According to rev-vdW-DF2, H_ad on Cp/Mo(110) with a Cp surface density of 2.3 nm⁻² (surface cell area 1.75 nm²) has a shortest bond from adsorbate H to surface Mo of 1.93 Å.